the gas-phase reaction InH2(SiH3) → InH(SiH3) + H was studied in PBE0-D3(BJ) (remark: not checked against measurements), where its entropy of reaction at 298 K and 1 bar equals 112 J/(mol K).

the surface reaction SiH2OC(CF3)(CHC(CF3)(O))(ads) → hfac(ads) + SiH2(ads) on Ir(100) (hfac: hexafluoroacetylacetonate) was studied in RPBE//rev-vdW-DF2 (remark: the saddle is mainly another motion than the bond's breaking; further bonds break past the saddle), where its forward activation barrier from the adsorbed reactant equals 0.39 eV.

An O atom (bonded to 3 In and 1 Ga; 3.45 Å from the defect) at an O vacancy (charge 0; the missing O was bonded to 3 In and 2 Zn; nearest metals In at 1.5 Å, In at 2.3 Å, In at 2.4 Å, Zn at 2.4 Å and Zn at 2.5 Å) in amorphous 4:1:1 indium-gallium-zinc oxide was studied in r²SCAN (remark: such values missed their lab check; a learned potential made the glass), where its ¹⁷O quadrupole coupling C_Q (eQV_zz/h) equals -1.48 MHz and its η (EFG) equals 0.79.

C on O's site next to Sc on Zr's site in monoclinic ZrO2 [P21/c] (charge 0, spin 1/2, on the O site with 3 Zr at a mean 2.09 Å, about C1 symmetry, nucleus: O with 3 Zr at 2.01 to 2.11 Å, 2.82 Å from the atom with the most spin) was studied in HSE06 (remark: this charge is never the stable one), where its smallest-magnitude principal value of the ¹⁷O hyperfine tensor equals -4.54 MHz, its ¹⁷O HFC principal value A_ii (second largest in magnitude) equals -4.70 MHz, its ¹⁷O principal hyperfine coupling constant (largest in magnitude) equals -12.0 MHz and its core-polarization contribution to the ¹⁷O isotropic hyperfine coupling constant equals 1.77 MHz.

Within HSE06-D3(BJ)//r2SCAN+rVV10, the reaction NH2N(CH3)2(g) → NH2* + N(CH3)2* (dissociative adsorption; NH2 goes to the N atom and N(CH3)2 to the Al atom) at two top atoms that face each other across a trough (bare Al and bare N) on clean AlN(10-10) (1.23 nm² cell) (remark: its k-points omit Γ, so the gap may be too wide) is found to have a calculated thin-slab band gap including surface states before the reaction of 4.17 eV, a slab HOMO energy vs. vacuum before reaction of -6.33 eV, a slab LUMO energy relative to vacuum before the reaction step of -2.16 eV, a calculated band gap E_g of the thin slab with surface states at the transition-state geometry of 3.03 eV and a calculated post-reaction bandgap of the thin slab with surface states included and the products still adsorbed of 3.07 eV.

Within HISS, H interstitial in amorphous In-Ga-Zn-O (In:Ga:Zn = 1:4:1) (174-atom sample no. 8, Fermi level at the conduction band minimum, against ½H2) (remark: a learned potential made the glass; not checked against measurements) is found to have a formation energy of the charge -1 defect at its most stable site, with only hydrides counted in the -1 state of -0.12 eV.

Within DD-r2SCAN, B on C's site next to interstitial C in C [Fd-3m] (in its lowest form at each charge) (remark: the spin is unsure) is found to have a V_rel (q = -1, E_F = VBM) of 12.5 Å³, a relaxation volume in charge state -1 with the Fermi level at the conduction band minimum of 11.6 Å³, a minimum dE_f/dε over defect orientations for biaxial tensile strain in the (001) plane, q = -1, E_F at the VBM of -839 meV/%, a biaxial strain coefficient of the defect formation energy ((001) plane, tensile positive), highest value over all orientations, charge state -1, Fermi energy at the valence-band edge of -283 meV/%, a minimum ∂E_form/∂ε over orientations, uniaxial tension along [110] with lateral relaxation, charge state -1, Fermi level at E_v of -429 meV/% and a max. dE_f/dε over orientations (uniaxial stress ∥ [110], tensile ε > 0, q = -1, E_F = E_VBM) of -137 meV/%.

Within r2SCAN-D4/SMD//B3LYP-D4, the wet-etch step in which aqueous OH⁻ breaks the In-O bond of In(OH)2(H2O)-OSn(OH)3 (cluster model of an IGZO- or ITO-type oxide of In, Ga, Zn or Sn) (3 further explicit waters, etchant at 1 mol/L, hydrolysis) (remark: this method missed its lab check; includes the metal's uptake of water; the metal may hold too few waters; forms with a further bridge, which can be much lower, were left out) is found to have a free energy of the activated complex relative to the isolated reactants, In-O rupture and H transfer, 25 °C of -102.6 kJ/mol and a G_rel of the product complex (25 °C, reference: infinitely separated reactants) of -111.7 kJ/mol.

An ordered monolayer of the phosphonic acid C12H24F3O3P (R-PO(OH)2 → RPO3H* + ½ H2, R = 12,12,12-trifluorododecyl) on bare RuAl(110) (3.99 molecules per nm², 1 per cell) was studied in r2SCAN+rVV10 on rev-vdW-DF2 geometries (remark: this kind of calculation missed its lab check; r2SCAN+rVV10's magnetism here may be an artefact; such changes were mostly too negative), where its work function shift ΔΦ on coating equals -0.19 eV.

Mg on Si's site next to interstitial O in 4H-SiC [P63mc] (in its lowest form at each charge) was studied in DD-r2SCAN (remark: not checked against measurements), where its lowest principal elastic dipole moment at charge -2 and E_F = E_v (positive sign: defect expands the lattice) equals 15.4 eV, its intermediate principal value of the force dipole tensor (elastic dipole, positive for dilation of the crystal) in the -2 charge state, E_F at the valence band top equals 24.4 eV and its largest eigenvalue of the defect force-dipole tensor at charge -2, with the Fermi level at the valence band edge (positive when the defect expands the lattice) equals 36.8 eV.

Within PBEsol ΔSCF on r2SCAN+rVV10 geometries, an F atom (bonded to C; one of 6 alike) of intact adsorbed hexafluoroacetylacetone (enol) on hydroxylated m-HfO2(-111) with 2.3 terminal OH, 2.3 bridging OH and 2.3 H2O per nm² (coverage 0.76 per nm²) (remark: its lab check passed, but had no case like this; at best metastable, as a reacted form is lower; a bond of the surface opens) is found to have a F 1s core-level binding energy (CLBE, from the surface's pre-adsorption vacuum level, aligned to one measured peak) of 692.61 eV.

gaseous FeBr (name: iron monobromide) was studied in binary-encounter-Bethe (BEB) theory on G0W0 levels//ωB97X-D3(BJ) (remark: not checked against measurements; a ground state's spin is unsure), where its k_iz (Maxwellian, T_e = 2 eV) equals 5.6e-16 m³/s, its k_iz (Maxwellian, T_e = 3 eV) equals 3.5e-15 m³/s, its k_iz (Maxwellian, T_e = 5 eV) equals 1.8e-14 m³/s and its k_iz (Maxwellian, T_e = 10 eV) equals 7.5e-14 m³/s.